Calculated properties

[DD-RSH-CAM] ordered Ga0.75Al0.25P (space group #215), Ar interstitial defect, an ordered alloy: d_min(Ar–Ga), q = +2 = 2.50 Å, d_min(Ar–Al), q = 0 = 2.45 Å